We ran r2SCAN on LaYRu2Si4 (space group Pm) and found that its product of resistivity and electron mean free path along the least favourable axis is 29.0 ×10⁻¹⁶ Ω m².